Compound & System & Method & Remark & log10(rate/s⁻¹) per free site from the gas at 1 Torr, 400 °C & log10(rate/s⁻¹) per free site from the gas at 1 Torr, 600 °C & log10(rate/s⁻¹) per free site from the gas at 1 Torr, 800 °C & log10(rate/s⁻¹) per free site from the gas at 1 Torr, 1000 °C & log10 of the rate constant in s⁻¹ from the adsorbed state at 400 °C & log10 of the rate constant in s⁻¹ from the adsorbed state at 600 °C \\
\hline
Si(001)-2x1:H & reaction Si3H8(g) + H* → SiH3* + Si2H6(g) (exchange with a surface group; the molecule's Si atom gives one of its own H atoms to the leaving group, and takes the surface's) at a surface Si atom, 2.36 nm² cell & transition-state theory on ωB97M-V//r2SCAN+rVV10 with a CCSD(T) cluster correction & not checked against measurements & -10.1 & -7.5 & -5.8 & -4.6 & -2.2 & 1.2 \\